Calculated properties

SiCl4 adsorbed on α-cristobalite SiO2(101) with 4.9 single silanols per nm², coverage 0.61 per nm², intact | ωB97M-V//r2SCAN+rVV10 (remark: the same calculation in r2SCAN+rVV10 missed its lab check) | adsorption energy (negative if bound) -0.45 eV
AlMe2Cl on H-terminated Si(100)-(2×1) with one H per dimer atom, adsorbed without dissociation, 0.85/nm² | RPA+rSE@PBEsol//r2SCAN+rVV10 (remark: not checked against measurements; counts from the monomer, though the vapour can be largely dimers) | adsorption energy (negative if bound) -0.61 eV
ZnEt2 adsorbed on amorphous Al2O3 with 7.2 F per nm², adsorbed without dissociation, 0.45/nm² | ωB97M-V//r2SCAN+rVV10 (remark: not checked against measurements; one small patch, and a learned potential made the glass; the surface is metastable, as it has a lower form; at best metastable, as a reacted form is lower in r2SCAN+rVV10; a bond of the surface opens) | adsorption energy (negative if bound) -1.06 eV